At the BEEF-vdW level, the point defect Be_{Al} (4-fold site) in brownmillerite-type Ca₂Al₂O₅ (1 of 8 replaced) (remark: doubtful: it includes the strain energy of another functional's geometry) shows a substitution energy of 3.25 eV.
At the LDA level, C substituting for P (8-fold site) in La2Cu2P3 (space group P-1) (1 in 12) (remark: doubtful: it includes the strain energy of another functional's geometry) shows a substitution energy of 3.52 eV.
At the r²SCAN level, Te substituting for As in In4PAsSb2 (space group Amm2) (1 in 4) (remark: doubtful) shows a substitution energy of 0.27 eV.
At the GGA-PBEsol level, Ru substituting for Ir (site 1 of 2) in Sc2Ir3Rh3B4 (space group P2/m) (1 in 6) shows a substitution energy of 0.09 eV.
At the r2SCAN+rVV10 level, the point defect Pd_{Bi} in rhombohedral double perovskite Ba₂BiTaO₆ (1 of 4 replaced) (remark: doubtful: it includes the strain energy of another functional's geometry) shows a substitution energy of 2.28 eV.
At the r2SCAN+D3(BJ) level, the point defect Cl_{Se} (site 1 of 3) in Hf₂Ti₂S₅Se₃ (space group Pm) (1 of 6 replaced) shows a substitution energy of -0.85 eV.
At the GGA-PBEsol level, Sb substituting for Te in a sheet of Pt3TeSe5 (1 in 4) shows a substitution energy of 0.90 eV.
According to GGA-PBEsol, the point defect Sb_{Mg} in chalcopyrite MgSiAs₂ (1 of 16 replaced) has a substitution energy of 2.78 eV.
According to GGA-PBEsol, the point defect Zr_{Ti} (14-fold site) in Ti₁₀Sn₇ (space group P-31m) (1 of 20 replaced) has a substitution energy of -0.14 eV.
According to r²SCAN, the point defect Cd_{In} in Ag₆InAl (space group R-3) (1 of 4 replaced) has a substitution energy of 0.09 eV.
At the LDA level, the point defect Al_{Zn} (site 2 of 5) in Cd₂Zn₅Te₇ (space group P1) (1 of 10 replaced) (remark: doubtful: it includes the strain energy of another functional's geometry) shows a substitution energy of 1.01 eV.
At the r2SCAN+D3(BJ)-ATM level, the point defect Mo_{W} (site 1 of 2) in W₃O₈ (space group P2/c) (1 of 12 replaced) (remark: doubtful: the cells may be in different spin or electronic states, so their differences needn't come from the stated change) shows a substitution energy of -0.99 eV.
According to GGA-PBEsol, the point defect Y_{La} in SrLaAgSe₃ (space group C2/m) (1 of 6 replaced) has a substitution energy of 0.09 eV.
According to GGA-PBEsol, the point defect Rh_{Ti} in Ti₃Se₄ (space group P6₃/m) (1 of 12 replaced) has a substitution energy of 2.60 eV.
According to r²SCAN, substitutional vanadium on the tungsten site in Cr₂Ti₂WC₅ (space group R-3m) (1 of 4 replaced) has a substitution energy of -1.34 eV.
At the r²SCAN level, the point defect Ga_{Hg} in Hg₂As₃Br (space group C2/c) (1 of 12 replaced) shows a substitution energy of 0.21 eV.